Computed values

| crystal | symmetry | case | functional | Seebeck coefficient (1e+18 cm⁻³ doping, 300 K) [μV/K] | Seebeck coefficient (1e+19 cm⁻³ doping, 300 K) [μV/K] | Seebeck coefficient (1e+20 cm⁻³ doping, 300 K) [μV/K] | Seebeck coefficient (1e+21 cm⁻³ doping, 300 K) [μV/K] |
|---|---|---|---|---|---|---|---|
| AuInTe2 | I-42m, no. 121 | p-type carriers | HSE06 + SOC | 578 | 380 | 188 | 57 |